| Compound | Symmetry | Case | Method | Calculated E$_g$^dir [eV] | experimental value |
|---|---|---|---|---|---|
| rock-salt strontium oxide | Fm$\bar{3}$m | +1% uniaxial strain along [001] | HSE06@PBE | 5.065 | unstrained SrO (NaCl structure, Fm-3m): smallest direct gap 5.79 eV (2 K, at X) |
| Si$_2$As$_2$O | Cmc2$_1$ | - | HSE06@PBE | 1.859 | - |